{"formula": "lutetium dodecaboride", "sg": "Fm-3m", "xc": "HSE06", "ΔEf [eV per atom]": -0.24}